First-principles data

Calculations on Sb2Se3 (Pnma, no. 62) (under uniaxial strain of -4.5% in the [001] direction) with PBE+D3(BJ) yield an electron effective mass of 0.23 electron masses. Measurements on unstrained Sb2Se3 (Pnma) find an electron mass of 2.2 m_e.

Calculations on Al4SbAs3 (P-43m) (+1.5% uniaxial strain along [001]) with PBEsol+D3(BJ) yield an electron effective mass of 0.16 electron masses.

With PBE+D4, we obtain for Al2LuLaO6 (I-42m, no. 121) (-1% equibiaxial strain in (001)) an electron effective mass of 0.65 electron masses.

Calculations on Ga3InAs4 (R3m, no. 160) (using the InGa3P4 cell parameters) with DFT (PBE) yield an electron effective mass of 0.04 electron masses.

Calculations on B2NP (Amm2, no. 38) with r2SCAN+D3(BJ) yield an electron effective mass of 0.47 electron masses.

Calculations on WAs2O7 (P21/c) with DFT (PBEsol) yield an electron effective mass of 1.11 electron masses.

With DFT (PBEsol), we obtain for AlGa6P3As4 (R3m, no. 160) (under uniaxial strain of +3% in the [11-20] direction) an electron effective mass of 0.17 electron masses.

Calculations on Pb2HfTiO6 (P4mm) (+1.5% biaxial strain in the (100) plane) with DFT (PBE) (remark: doubtful) yield an electron effective mass of 0.54 electron masses.